Ba2YPaO6 (C2/m)
functional: HSE06 hybrid DFT
computed band-gap energy: 5.45 eV

AlBaInTe4 (P4/nbm, #125)
functional: r2SCAN meta-GGA
r2SCAN-calculated gap in the absence of spin-orbit effects: 1.31 eV

SnTe4Y2 (C2/m, #12)
functional: r2SCAN+rVV10 shifted to the HSE06 gap
computed absorption onset energy minus bandgap: 0.59 eV
direct-transition absorption onset at α = 10 × 10⁴ cm⁻¹: 2.02 eV
direct absorption coefficient at 589 nm: 19 per μm
ideal solar cell efficiency for a 0.5 μm thick absorber with direct absorption only: 15.9 %

Au2Pd (I4/mmm, #139)
functional: r2SCAN meta-GGA
V_zz at the Pd nucleus: 0.19 ×10²¹ V/m²
Pd quadrupolar asymmetry parameter η_Q: 0.00
magnitude of the Pd quadrupole coupling constant: 3.08 MHz
position of the highest-frequency peak in the palladium NQR spectrum: 0.923 MHz

Y2SiP (Cmcm)
functional: r2SCAN meta-GGA
volume: 22.5 A^3/atom

BaGdAuTe3 (Cmcm)
functional: r2SCAN+rVV10
effective mass of holes in the a direction: 0.19 m_e
hole eff. mass (c direction): 0.82 m_e
b-axis hole effective mass: 0.87 m_e

CaHfRb2Te4 (P2/m, #10)
functional: r2SCAN+rVV10
b-axis hole effective mass: 0.18 m_e
effective mass of holes in the a direction: 0.70 m_e
out-of-plane hole effective mass (⊥ ab): 2.4 m_e

Cs6I5 (C2/m, #12)
functional: r2SCAN+rVV10
average QTAIM charge of Cs: 0.76 e
average QTAIM charge of I: -0.83 e

Cu5Pd5Sr2 (Pmmm, #47)
functional: r2SCAN meta-GGA
remark: metallic, and in good metals electrons carry most of the heat
Pugh ratio (K/G): 2.24
longitudinal acoustic velocity: 4.62 km/s
sound velocity v_T (shear mode): 2.45 km/s
mean sound speed: 2.74 km/s
Debye characteristic temperature: 316 K
amorphous limit of the lattice thermal conductivity: 0.80 W/mK

Ni6VZn (P4/mmm, #123)
functional: r2SCAN + spin-orbit coupling
V orbital magnetic moment (spin quantization axis along c): -0.002 Bohr magnetons
m_L(V) with spins along the a direction: -0.001 Bohr magnetons

C16H13NO2S (Cc, #9)
functional: r2SCAN+rVV10 shifted to the HSE06 gap
direct-transition absorption onset at α = 1 × 10⁴ cm⁻¹: 3.21 eV
computed absorption onset energy minus bandgap: 0.10 eV
direct-transition absorption onset at α = 10 × 10⁴ cm⁻¹: 3.35 eV
direct absorption coefficient at 589 nm: 0.00 per μm
ideal solar cell efficiency for a 0.5 μm thick absorber with direct absorption only: 2.6 %

HgI6InV (P312, #149)
functional: r2SCAN+U+rVV10
computed band-gap energy: 0.00 eV

Ca3GaP3 (Pnma, #62)
functional: r2SCAN shifted to the HSE06 gap
long-wavelength refractive index: 2.89
high-frequency dielectric constant: 8.33
n at 589 nm: 3.31
long-wavelength Δn: 0.054
birefringence at 589 nm: 0.023
direct-transition absorption onset at α = 1 × 10⁴ cm⁻¹: 1.78 eV

B2HfNa2O6 (R-3, #148)
functional: r2SCAN meta-GGA
in-plane (ab) hole effective mass: 2.5 m_e
hole eff. mass (c direction): 10 m_e

Ce4Ge6Mg7 (C2/m, #12)
functional: r2SCAN meta-GGA
mean Ce Bader volume: 23.9 Å³
mean Mg Bader volume: 7.5 Å³
mean Ge Bader volume: 41.2 Å³

CuPd3Zr2 (P4mm, #99)
functional: r2SCAN meta-GGA
plasma energy: 4.00 eV
v_F,rms: 5.83 ×10⁵ m/s
figure of merit ρ_0λ: 18.5 ×10⁻¹⁶ Ω m²
ω_p,min: 3.32 eV
maximum plasma frequency: 4.30 eV
electrical resistivity times electron mean free path (ρ·λ) for transport along the best axis: 15.8 ×10⁻¹⁶ Ω m²